Simulation summary

Within PW6B95-D3(BJ)//ωB97X-D3(BJ), the vapor-phase ligand metathesis of Zr(CH3)3Cl with Al(CH3)3 giving Zr(CH3)4 and Al(CH3)2Cl (remark: not checked against measurements) is found to have a reaction enthalpy at 298 K of 43.0 kJ/mol.
the homogeneous gas reaction Si(CH3)4 + Br → Si(CH2)(CH3)3 + HBr (abstraction by Br) was studied in PW6B95-D3(BJ)//ωB97X-D3(BJ), where its reaction enthalpy at 298 K equals 60.3 kJ/mol.
Ti(CH3)Cl3 + SiH3N(CH3)2 → Ti(N(CH3)2)Cl3 + SiH3CH3 (ligand exchange, gas phase) was studied in r²SCAN-D4//ωB97X-D3(BJ) (remark: not checked against measurements), where its reaction enthalpy at 298 K equals -85.2 kJ/mol.
Within PW6B95-D3(BJ)//ωB97X-D3(BJ), the gas-phase ligand exchange RuH2Cl2 + AlH3 → RuH3Cl + AlH2Cl (remark: not checked against measurements; a species has a lower, rearranged form; a species is a high-lying singlet, not what would really form) is found to have a reaction enthalpy at 298 K of -42.2 kJ/mol.
the gas-phase protolysis TaH3F2 + H2 → TaH4F + HF was studied in ωB97M-V//ωB97X-D3(BJ) (remark: this method missed its lab check on transition metals' reaction enthalpies), where its reaction enthalpy at 298 K equals 219.2 kJ/mol, its Gibbs energy of reaction at 100 °C and 1 bar equals 205.4 kJ/mol, its Gibbs energy of reaction at 200 °C and 1 bar equals 201.8 kJ/mol, its Gibbs energy of reaction at 300 °C and 1 bar equals 198.3 kJ/mol and its Gibbs energy of reaction at 400 °C and 1 bar equals 194.9 kJ/mol.
Within PW6B95-D3(BJ)//ωB97X-D3(BJ), the gas-phase abstraction Ti(N(CH3)2)3Cp + CH3 → Ti(CH3NCH2)(N(CH3)2)2Cp + CH4 (remark: the same calculation in ωB97M-V missed its lab check on transition metals' reaction enthalpies) is found to have a reaction enthalpy at 298 K of -110.9 kJ/mol.
Within PW6B95-D3(BJ)//ωB97X-D3(BJ), the gas-phase protonolysis of (EtCp)Rh(CO)2 by CH3SH, giving Rh(CH3S)(CO)2 and EtCpH (EtCpH: 1-ethylcyclopentadiene) (remark: the same calculation in ωB97M-V missed its lab check on transition metals' reaction enthalpies) is found to have a reaction enthalpy at 298 K of 103.2 kJ/mol.
the gas-phase silylation Cu(hfac)(cod) + SiH4 → Cu(SiH3)(cod) + Hhfac (Hhfac: hexafluoroacetylacetone (enol), cod: 1,5-cyclooctadiene, hfac: hexafluoroacetylacetonate) was studied in r²SCAN-D4//ωB97X-D3(BJ) (remark: not checked against measurements), where its reaction enthalpy at 298 K equals 160.0 kJ/mol.
Within ωB97M-V//ωB97X-D3(BJ), the reaction NiCl2 + (CH3)2NNH2 → Ni(CH3N(CH3)NH)Cl + HCl in the gas phase (remark: this method missed its lab check on transition metals' reaction enthalpies; a ground state's spin is unsure) is found to have a reaction enthalpy at 298 K of 41.3 kJ/mol, a Gibbs energy of reaction at 100 °C and 1 bar of 42.3 kJ/mol, a Gibbs energy of reaction at 200 °C and 1 bar of 42.3 kJ/mol, a Gibbs energy of reaction at 300 °C and 1 bar of 42.2 kJ/mol and a Gibbs energy of reaction at 400 °C and 1 bar of 42.0 kJ/mol.
Within PBE0-D3(BJ)//ωB97X-D3(BJ), the gas-phase protolysis Al(OH)2Cl + H2O → Al(OH)3 + HCl is found to have a reaction enthalpy at 298 K of 25.1 kJ/mol.
the gas-phase protolysis Ru(C2H5)Cp(CO)2 + PH3 → Ru(PH2)Cp(CO)2 + C2H6 was studied in r²SCAN-D4//ωB97X-D3(BJ) (remark: the same calculation in ωB97M-V missed its lab check on transition metals' reaction enthalpies), where its reaction enthalpy at 298 K equals -91.9 kJ/mol.
Within PW6B95-D3(BJ)//ωB97X-D3(BJ), the reaction of In(CH3O)2Cl with CH3OH to form In(CH3O)3 and HCl in the gas phase is found to have a reaction enthalpy at 298 K of 95.9 kJ/mol.
the reaction of BBr3 with CH3C(O)OH to form BBr2OC(CH3)(O) and HBr in the gas phase was studied in PW6B95-D3(BJ)//ωB97X-D3(BJ), where its reaction enthalpy at 298 K equals -26.4 kJ/mol.
the gas-phase addition Mo((CH3)3CN)2Cl2 + N2H4 → Mo((CH3)3CNH)((CH3)3CN)(NH2NH)Cl2 was studied in PBE0-D3(BJ)//ωB97X-D3(BJ) (remark: not checked against measurements), where its reaction enthalpy at 298 K equals -65.1 kJ/mol.
the gas-phase protolysis MoF6 + CH3SH → Mo(CH3S)F5 + HF was studied in CCSD(T)//ωB97X-D3(BJ) (remark: the same calculation in ωB97M-V missed its lab check on transition metals' reaction enthalpies), where its reaction enthalpy at 298 K equals 12.5 kJ/mol.
Within PBE0-D3(BJ)//ωB97X-D3(BJ), the gas-phase ligand exchange IrCl3 + SiH3N(CH3)2 → Ir(N(CH3)2)Cl2 + SiH3Cl (remark: not checked against measurements; strong spin-orbit coupling is left out) is found to have a reaction enthalpy at 298 K of -105.2 kJ/mol.
the reaction of Nb(NH2)3Cl2 with NH3 to form Nb(NH2)4Cl and HCl in the gas phase was studied in PW6B95-D3(BJ)//ωB97X-D3(BJ) (remark: the same calculation in ωB97M-V missed its lab check on transition metals' reaction enthalpies), where its reaction enthalpy at 298 K equals 67.2 kJ/mol.
Within ωB97M-V//ωB97X-D3(BJ), the oxidative addition MoBr4(g) + CH4(g) → MoH(CH3)Br4(g) (remark: this method missed its lab check on transition metals' reaction enthalpies) is found to have a reaction enthalpy at 298 K of 222.5 kJ/mol, a Gibbs energy of reaction at 100 °C and 1 bar of 273.0 kJ/mol, a Gibbs energy of reaction at 200 °C and 1 bar of 285.8 kJ/mol, a Gibbs energy of reaction at 300 °C and 1 bar of 298.2 kJ/mol and a Gibbs energy of reaction at 400 °C and 1 bar of 310.2 kJ/mol.
the vapor-phase ligand metathesis of HfF4 with SiCl4 giving HfClF3 and SiCl3F was studied in PBE0-D3(BJ)//ωB97X-D3(BJ) (remark: not checked against measurements), where its reaction enthalpy at 298 K equals -26.8 kJ/mol.
Within PBE0-D3(BJ)//ωB97X-D3(BJ) (ωB97X-V for some structures), the gas-phase reaction Ni(CH2CHCH2)2 + SiH3N(CH3)2 → Ni(CH2CHCH2)(N(CH3)2) + SiH3CH2CHCH2 (remark: not checked against measurements) is found to have a reaction enthalpy at 298 K of 109.5 kJ/mol.
the reaction of B(CH3)2(NH2) with NH3 to form B(CH3)(NH2)2 and CH4 in the gas phase was studied in CCSD(T)//ωB97X-D3(BJ), where its reaction enthalpy at 298 K equals -87.7 kJ/mol.
the gas-phase protolysis GeCl2I2 + HI → GeClI3 + HCl was studied in PBE0-D3(BJ)//ωB97X-D3(BJ), where its reaction enthalpy at 298 K equals -13.1 kJ/mol.
Within PW6B95-D3(BJ)//ωB97X-D3(BJ), the gas-phase abstraction SiH3N(CH3)2 + Br → SiH2N(CH3)2 + HBr is found to have a reaction enthalpy at 298 K of 2.6 kJ/mol.
the gas-phase abstraction Cu(P(CH3)3)(acac) + NH2 → Cu(CH3C(O)CHC(CH2)O)(P(CH3)3) + NH3 (acac: acetylacetonate) was studied in PBE0-D3(BJ)//ωB97X-D3(BJ) (remark: the same calculation in ωB97M-V missed its lab check on transition metals' reaction enthalpies), where its reaction enthalpy at 298 K equals -54.9 kJ/mol.
the reaction of ZrF4 with HBr to form ZrBrF3 and HF in the gas phase was studied in PBE0-D3(BJ)//ωB97X-D3(BJ) (remark: the same calculation in ωB97M-V missed its lab check on transition metals' reaction enthalpies), where its reaction enthalpy at 298 K equals 20.1 kJ/mol.
Within CCSD(T)//ωB97X-D3(BJ), the reaction of RhCl(CO)2 with CH3SH to form Rh(CH3S)(CO)2 and HCl in the gas phase (remark: the same calculation in ωB97M-V missed its lab check on transition metals' reaction enthalpies) is found to have a reaction enthalpy at 298 K of -5.8 kJ/mol.
Within PBE0-D3(BJ)//ωB97X-D3(BJ), the gas-phase protolysis Hf(N(CH3)2)3Cp + HCOOH → Hf(N(CH3)2)2(HCOO)Cp + HN(CH3)2 (remark: the same calculation in ωB97M-V missed its lab check on transition metals' reaction enthalpies) is found to have a reaction enthalpy at 298 K of -97.8 kJ/mol.
Within r²SCAN-D4//ωB97X-D3(BJ), the gas-phase oxidative addition Ru(CH3)Cp(CO) + CH3OH → RuH(CH3O)(CH3)Cp(CO) (remark: the same calculation in ωB97M-V missed its lab check on transition metals' reaction enthalpies; the path may end in a higher isomer of the product) is found to have a reaction enthalpy at 298 K of -26.6 kJ/mol.
the reaction of Pt(CH2CHCH2)2 with CH3SH to form Pt(CH2CHCH2)(CH3S) and CH3CHCH2 in the gas phase was studied in r²SCAN-D4//ωB97X-D3(BJ) (remark: the same calculation in ωB97M-V missed its lab check on transition metals' reaction enthalpies), where its reaction enthalpy at 298 K equals -18.2 kJ/mol.
the gas-phase ligand exchange CuI + CH3CH(CH3)OH → Cu(CH3CH(CH3)O) + HI was studied in CCSD(T)//ωB97X-D3(BJ) (remark: the same calculation in ωB97M-V missed its lab check on transition metals' reaction enthalpies), where its reaction enthalpy at 298 K equals 154.7 kJ/mol.
the reaction of SiHCl2OH with H2O to form SiHCl(OH)2 and HCl in the gas phase was studied in PBE0-D3(BJ)//ωB97X-D3(BJ), where its reaction enthalpy at 298 K equals -9.9 kJ/mol.
the gas-phase abstraction Rh(EtCp)(cod) + CH3 → Rh(cyclo[C(CH2CH2)CHCHCHCH])(cod) + CH4 (cod: 1,5-cyclooctadiene) was studied in PW6B95-D3(BJ)//ωB97X-D3(BJ) (remark: the same calculation in ωB97M-V missed its lab check on transition metals' reaction enthalpies), where its reaction enthalpy at 298 K equals -18.2 kJ/mol.